crystal & system & functional & remark & result \\
\hline
near-interface H_i at the GaN(0001)/HfO$_2$ interface & 1.1 Å into the amorphous HfO2 from interface 1, the Ga face, (0001), of GaN against HfO2, bonded to 1 O at charge +1, bonded to 1 Ga + 1 Hf at charge -1 & HISS & one site in one model; one charge is only metastable; the H stays a proton, with its electrons on the stack's own atoms; the same calculation in HSE06 missed its lab check & thermodynamic charge-state transition energy (+1/0) from the valence band top of GaN 5.91 eV \\
interstitial H near the interface of Al2SiO5 on GaN(0001) & 5.1 Å into the GaN from interface 2, the N face, (000-1), of GaN against Al2SiO5, bonded to 1 N at charge +1, bonded to 3 Ga at charge -1 & HISS & one site in one model; a metastable level in HSE06; the same calculation in HSE06 missed its lab check & thermodynamic charge-state transition energy (0/-1) from the valence band top of GaN 2.37 eV \\
interstitial O near the interface of Al2O3 on GaN(0001) & 0.0 Å into the GaN from interface 2, the N face, (000-1), of GaN against Al2O3, bonded to 3 Ga at charge +2, bonded to 3 Al at charge -2 & TASK & one site in one model; includes a wider rearrangement of the stack; the defect moves or rebonds away from this site; its depth differs with its charge; the same calculation in HSE06 missed its lab check & thermodynamic charge-state transition energy (+2/0) from the valence band top of GaN 1.02 eV \\
nitrogen vacancy (V_N) in the vicinity of the SiO$_2$/GaN(1$\bar{1}$00) interface & distance from interface 1 into the GaN: 0.5 Å & r²SCAN & one site in one model; the defect moves or rebonds away from this site; includes a wider rearrangement of the stack; the same calculation in HSE06 missed its lab check & thermodynamic charge-state transition energy (+3/+1) from the valence band top of GaN 1.10 eV \\
Ga-vacancy defect near the interface of a pseudomorphically strained Al$_{0.25}$Ga$_{0.75}$N epilayer on GaN(0001) & 3.6 Å into the GaN from interface 1 (Ga-face (0001) GaN against Al$_{0.25}$Ga$_{0.75}$N), site bonded to 4 N & HISS & one site in one model; the same calculation in HSE06 missed its lab check & thermodynamic charge-state transition energy (0/-1) from the valence band top of GaN 1.77 eV; thermodynamic charge-state transition energy (-1/-2) from the valence band top of GaN 2.27 eV; thermodynamic charge-state transition energy (-2/-3) from the valence band top of GaN 2.70 eV \\
an Al vacancy near the interface of pseudomorphic Al0.5Ga0.5N on GaN(0001) & 1.6 Å into the Al0.5Ga0.5N from interface 1, the Ga face, (0001), of GaN against Al0.5Ga0.5N, at a site bonded to 4 N & HISS & one site in one model; the same calculation in HSE06 missed its lab check & thermodynamic charge-state transition energy (0/-1) from the valence band top of GaN 1.66 eV; thermodynamic charge-state transition energy (-1/-2) from the valence band top of GaN 2.18 eV; thermodynamic charge-state transition energy (-2/-3) from the valence band top of GaN 2.62 eV \\
N vacancy plus F close to the interface between Si$_3$N$_4$ and a polar face of GaN & 3.4 Å from the Ga-face GaN (0001) interface (interface 1) into the amorphous Si$_3$N$_4$ & HSE06 & one site in one model; this method missed its lab check & thermodynamic charge-state transition energy (+2/0) from the valence band top of GaN 2.06 eV \\